Calculated properties

According to GFN1-xTB (tight binding), C5Si4Sn (R3m, #160) (+3% (0001) biaxial strain, out-of-plane dimension fixed) has an effective mass of electrons of 0.66 m₀.
At the DFT-PBEsol level, InN2Sc (R-3m, #166) shows an effective mass of electrons of 0.65 m₀.
At the DFT-PBE level, Al2B3N4P (Imm2) shows an effective mass of electrons of 0.52 m₀.
At the PBE+D3(BJ) level, InB5N6 (R32) shows an effective mass of electrons of 1.00 m₀.
At the PBE+D3 level, wurtzite silicon carbide (biaxial ε∥ = -0.8%, (10-10) plane) shows an effective mass of electrons of 0.36 m₀. In experiments on unstrained SiC (alpha, wurtzite, P63mc), the electron mass is 0.6 m_e (300 K).
According to PBE+D4, zinc oxide (ZnO) (P63mc, #186) has an effective mass of electrons of 0.12 m₀. In the lab, ZnO (phase not stated) shows an electron mass of 0.24 m_e (single crystal, bare mass, above LO phonon frequency, Faraday effect).
According to DFT-PBEsol, Ge7Si3 (R3m, #160) (remark: doubtful: the gap is so narrow that the bands may be inverted) has an effective mass of electrons of 0.13 m₀.
According to LAK, AgNaS (I4/mmm, #139) has an effective mass of electrons of 0.46 m₀.